crystal & symmetry & case & method & remark & result \\
\hline
ordered Ba$_{0.75}$Sr$_{0.25}$ & No. 225 & (110) surface plane, 6.8 Å thick film & rSCAN & - & workfunction 2.5 eV \\
VTiHfN$_{3}$ & No. 156 & oxygen dopant on a nitrogen site (O$_{N}$) (next to 3 Hf and 3 Ti), O doping level: 8.33% & LAK & - & electronic DOS in a window of about ±0.4 eV centered on the Fermi energy 0.481 states/eV per atom \\
tetragonal AuCsCl$_{3}$ perovskite & - & neutral interstitial copper atom (Cu$_{i}$), supercell size: 30 atoms & PBEsol & - & largest displacement magnitude among host-lattice atoms 1.332 Å \\
AuCoTh & No. 194 & - & r2SCAN & - & electronic DOS in a window of about ±0.4 eV centered on the Fermi energy 0.946 states/eV per atom; spin polarization near the Fermi level -29.91 %; highest spin magnetic moment among all atomic sites 1.557 μ_B \\
ordered InP$_{0.5}$As$_{0.5}$ & No. 160 & (11$\bar{2}$0) surface plane, 8.5 Å thick film & r2SCAN & - & conduction band minimum below the vacuum level 3.9 eV \\
Be2GaTi3 & P-3m1 & - & MACE-MPA-0 (machine-learned potential) & - & bulk modulus B 136 GPa \\
K$_{2}$Rb$_{2}$OBr$_{2}$ & No. 44 & barium dopant on a potassium site (Ba$_{K}$) (6-fold site), Ba doping level: 25% & r2SCANh & doubtful & calculated largest E$_{g}$ near the Fermi energy 1.439 eV; total spin moment per cell 0.250 μ_B; highest spin magnetic moment among all atomic sites 0.022 μ_B \\
Mo$_{2}$Nb$_{2}$SSe$_{7}$ & No. 156 & neutral selenium vacancy (V$_{Se}$) (site 4 of 7), vs. pure elements, 36 atoms/cell & optB88-vdW & doubtful: it includes the strain energy of another functional's geometry & E$_{form}$ 2.4 eV \\